First-principles data

r2SCAN+U predicts that CoFeAlO4 in P41, no. 76 has an elastic stiffness C16 of 0.1 GPa. r2SCAN+rVV10 gives K3NdTb2S6 in C2/m, no. 12 a CBM effective mass of 0.56 m₀. DFT-r2SCAN predicts that WCr3 in Fm-3m, no. 225 has an ε_2 at 0.5 eV excluding the intraband (Drude) term of 29, an ε_2 at 0.75 eV excluding the intraband (Drude) term of 11, an ε_2 at 1 eV excluding the intraband (Drude) term of 12, an ε_2 at 1.25 eV excluding the intraband (Drude) term of 18, an ε_2 at 1.5 eV excluding the intraband (Drude) term of 28 and an ε_2 at 2 eV excluding the intraband (Drude) term of 39. DFT-r2SCAN gives Ti3RuTe6 in R-3, no. 148 a N(E_F) of 0.37 per eV per atom. r2SCAN+rVV10 predicts that SrYbCd2Bi4 in I4mm, no. 107 has an average net Bader charge per Sr atom of 1.37 e, an average net Bader charge per Yb atom of 1.37 e, an average net Bader charge per Cd atom of 0.10 e and an average net Bader charge per Bi atom of -0.73 e. DFT-r2SCAN gives PtAuAl4 in P4/mmm a visible light transmittance of a 10 nm film of 64 %, a hyperbolic spectral bandwidth Δ(ħω) of 0.00 eV and an interband ε_2 averaged over 800–2500 nm of 19. DFT-r2SCAN gives marcasite-type ruthenium ditelluride in Pnnm, no. 58 a 4d-projected electron count per Ru site in the occupied bands of 7.5, an occupied Ru 4d band centre relative to the VBM of -2.32 eV, a 5s-projected electron count per Te site in the occupied bands of 1.8, an occupied Te 5s band centre relative to the VBM of -12.02 eV, a 5p-projected electron count per Te site in the occupied bands of 4.0 and an occupied Te 5p band centre relative to the VBM of -3.90 eV. DFT-r2SCAN predicts that NaEuPt2P2 in P63/mmc, no. 194 has a hyperbolic spectral bandwidth Δ(ħω) of 0.50 eV and an interband ε_2 averaged over 800–2500 nm of 24. DFT-r2SCAN gives Sc2FePtC in P4/mmm, no. 123 an electric field gradient V_zz at Sc of -7.59 ×10²¹ V/m², an EFG asymmetry (Sc) of 0.15, a magnitude of C_Q(Sc) of 40.4 MHz, a highest Sc NQR frequency of 8.64 MHz, an electric field gradient V_zz at Fe of -10.5 ×10²¹ V/m² and an EFG asymmetry (Fe) of 0.00. DFT-r2SCAN predicts that RhAl2 in Fd-3m, no. 227 has a real part of the relative permittivity at 633 nm of 3.7 and an optical dielectric constant (imaginary part, 633 nm) of 26. DFT-r2SCAN predicts that Gd2Ni12P7 in P-6, no. 174 has an average net Bader charge per Gd atom of 1.57 e, an average net Bader charge per Ni atom of 0.11 e and an average net Bader charge per P atom of -0.63 e. DFT-r2SCAN gives La4Ni3Au in Pmm2, no. 25 an average net Bader charge per La atom of 1.22 e, an average net Bader charge per Ni atom of -1.13 e and an average net Bader charge per Au atom of -1.50 e.